[HSE] LiHgB₃O₆ [P2₁/c, monoclinic]: highest phonon frequency at Γ with the non-analytical term correction = 1592 cm⁻¹